{"compound": "Al5PtCo4", "space_group": "No. 123", "method": "optB88-vdW", "remark": "doubtful: it includes the strain energy of another functional's geometry", "heat of formation [eV/atom]": -0.67}
{"compound": "AlNiCoNb", "space_group": "No. 216", "method": "SevenNet-l3i5 (machine-learned potential)", "heat of formation [eV/atom]": -0.45}
{"compound": "NiCu2Fe5", "space_group": "No. 166", "method": "PBEsol", "heat of formation [eV/atom]": 0.19}
{"compound": "Hg2PdK2Cl8", "space_group": "No. 12", "method": "SCAN+rVV10", "remark": "doubtful: it includes the strain energy of another functional's geometry", "heat of formation [eV/atom]": -1.24}
{"compound": "Sn2Hg2P3Sb", "space_group": "No. 5", "method": "MACE-MPA-0 (machine-learned potential)", "heat of formation [eV/atom]": 0.07}
{"compound": "GaPd2Ba", "space_group": "No. 59", "method": "AM05", "remark": "doubtful: it includes the strain energy of another functional's geometry", "heat of formation [eV/atom]": -0.66}
{"compound": "CuPd3Mg4", "space_group": "No. 65", "method": "LDA", "remark": "doubtful: it includes the strain energy of another functional's geometry", "heat of formation [eV/atom]": -0.56}
{"compound": "Co4PdFe", "space_group": "Pmm2", "method": "LDA", "heat of formation [eV/atom]": 0.06}
{"compound": "zincblende ZnPo", "method": "GAM", "heat of formation [eV/atom]": -0.16}
{"compound": "NiAu2Cr", "space_group": "No. 119", "method": "r2SCAN", "heat of formation [eV/atom]": 0.00}
{"compound": "NiCo8Rh2", "space_group": "No. 12", "method": "SOGGA11", "remark": "doubtful: it includes the strain energy of another functional's geometry", "heat of formation [eV/atom]": 0.04}
{"compound": "TiTa5Al2", "space_group": "P-4m2", "method": "HSE06", "heat of formation [eV/atom]": -0.16}
{"compound": "Al7CoW2Ti2", "space_group": "No. 44", "method": "PBEsol", "heat of formation [eV/atom]": -0.20}
{"compound": "Mn5FeCo6", "space_group": "Cmmm", "method": "mBEEF", "remark": "doubtful: it includes the strain energy of another functional's geometry", "heat of formation [eV/atom]": -0.16}
{"compound": "BiTlInCs", "space_group": "No. 160", "method": "r2SCAN", "heat of formation [eV/atom]": -0.22}
{"compound": "PbTh", "space_group": "No. 221", "method": "HSE06", "remark": "doubtful: it includes the strain energy of another functional's geometry", "heat of formation [eV/atom]": -0.30}
{"compound": "Ruddlesden–Popper Ti2Sr3O7", "method": "HSE06", "heat of formation [eV/atom]": -3.26}
{"compound": "AlInN2", "space_group": "No. 164", "method": "RPA@r2SCAN", "remark": "doubtful: it includes the strain energy of another functional's geometry", "heat of formation [eV/atom]": -0.55}
{"compound": "SrAu3", "space_group": "R-3m", "method": "LDA", "remark": "doubtful: it includes the strain energy of another functional's geometry", "heat of formation [eV/atom]": -0.46}
{"compound": "ZnNi2AuSc4", "space_group": "No. 166", "method": "HSE06", "heat of formation [eV/atom]": -0.53}
{"compound": "AlGaPd2Co2Mn2", "space_group": "No. 115", "method": "r2SCAN+rVV10", "heat of formation [eV/atom]": -0.50}
{"compound": "BiMgNaI6", "space_group": "No. 149", "method": "LDA", "remark": "doubtful: it includes the strain energy of another functional's geometry", "heat of formation [eV/atom]": -1.16}
{"compound": "Bi2Mg4O", "space_group": "No. 139", "method": "MACE-MPA-0 (machine-learned potential)", "heat of formation [eV/atom]": -0.89}
{"compound": "Hf2C", "space_group": "No. 164", "method": "PBEsol", "heat of formation [eV/atom]": -0.68}
{"compound": "Zr4IrRhCo2", "space_group": "Amm2", "method": "HSE06", "remark": "doubtful: it includes the strain energy of another functional's geometry", "heat of formation [eV/atom]": -0.53}
{"compound": "Sn3Si2", "space_group": "No. 74", "method": "LAK", "remark": "doubtful: it includes the strain energy of another functional's geometry", "heat of formation [eV/atom]": 0.21}
{"compound": "BiInTa6", "space_group": "No. 200", "method": "r2SCAN", "heat of formation [eV/atom]": 0.14}
{"compound": "IrIn2BiO8", "space_group": "Cmmm", "method": "TM", "remark": "doubtful: it includes the strain energy of another functional's geometry", "heat of formation [eV/atom]": -1.21}
{"compound": "Sn2Co4Mo3", "space_group": "No. 164", "method": "PET-OMat-S (machine-learned potential)", "heat of formation [eV/atom]": 0.18}
{"compound": "Bi3Ba7S2", "space_group": "No. 139", "method": "rMS-RPBEl", "remark": "doubtful: it includes the strain energy of another functional's geometry", "heat of formation [eV/atom]": -1.21}
{"compound": "Co2Fe3", "space_group": "No. 15", "method": "BEEF-vdW", "remark": "doubtful: it includes the strain energy of another functional's geometry", "heat of formation [eV/atom]": 0.23}
{"compound": "AlHgSbSe", "space_group": "No. 160", "method": "vdW-DF-cx", "heat of formation [eV/atom]": -0.28}